{"formula": "Na2Se (disodium selenide)", "sg": "Fdd2", "xc": "SCAN", "calculated smallest direct gap [eV]": 2.268}
{"formula": "TiTaMnPt", "sg": "F-43m", "xc": "rMS-RPBEl", "density of states within about 0.2 eV of the Fermi level [states/eV per atom]": 1.101, "mean Fermi velocity [10⁵ m/s]": 3.110}
{"formula": "ordered Si0.5Ge0.5", "sg": "R-3m", "case": "(0001) biaxial strain, ε = +1.5%", "xc": "DFT (r2SCAN)", "strain normal to the (0001) plane [%]": -0.519}
{"formula": "Rh3Pd3Zn3InGa2", "sg": "Cmm2", "case": "at 2 GPa", "xc": "HSEsol", "calculated band gap [eV]": 0.00}
{"formula": "ordered Mg0.5Cd0.5S0.5Se0.5", "sg": "P3m1", "case": "at 4 GPa", "xc": "DFT (r2SCAN)", "remark": "without LO-TO splitting", "highest zone-center phonon [cm-1]": 351}
{"formula": "Sr3SeTe2", "sg": "P-3m1", "xc": "GLLB-SC", "hole mass (harmonic mean over directions) [m_e]": 0.484}
{"formula": "ScReNi4", "sg": "F-43m", "xc": "AM05", "magnetic moment [μB/atom]": 0.44}
{"formula": "Sc4In3N7", "sg": "R3m", "case": "-3% axial strain in the [0001] direction", "xc": "hybrid DFT (HSE06)", "calculated band gap [eV]": 1.95}
{"formula": "BaNi2As2", "sg": "C2/m", "xc": "hybrid DFT (HSE06)", "density of states within about 0.2 eV of the Fermi level [states/eV per atom]": 0.478}
{"formula": "ZnSbP", "sg": "P3m1", "xc": "rVV10", "density of states within about 0.2 eV of the Fermi level [states/eV per atom]": 0.374, "mean Fermi velocity [10⁵ m/s]": 8.108, "shear modulus (Hill average) [GPa]": 11.62, "Young's modulus (Hill average) [GPa]": 32.30, "elastic constant C11 [GPa]": 86.82, "elastic constant C12 [GPa]": 24.81}
{"formula": "Cd3Zn2Al", "sg": "Cmmm", "xc": "DFT (r2SCAN)", "remark": "without LO-TO splitting", "highest zone-center phonon [cm-1]": 163}
{"formula": "La3YSb4", "sg": "Cmmm", "xc": "DFT (r2SCAN)", "lowest optical phonon at the zone centre (negative if imaginary) [cm⁻¹]": 60.99}
{"formula": "GaAl2P3", "sg": "I-4m2", "case": "+1.2% axial strain in the [001] direction", "xc": "DFT (r2SCAN)", "energy relative to the unstrained cell [meV/atom]": 0.868, "uniaxial stress, positive in tension [GPa]": 1.184}
{"formula": "Cs2SCl4Br2", "sg": "I4/mmm", "xc": "WC", "bulk modulus [GPa]": 13}
{"formula": "NbCu2", "sg": "Immm", "xc": "DFT-LDA", "remark": "doubtful: the k-mesh, or the interpolation on it, may be too coarse", "density of states within about 0.2 eV of the Fermi level [states/eV per atom]": 0.553, "mean Fermi velocity [10⁵ m/s]": 3.888}
{"formula": "Mg2Sc2Pd", "sg": "I4/mmm", "xc": "hybrid DFT (HSE06)", "volume [Å³/atom]": 21.3}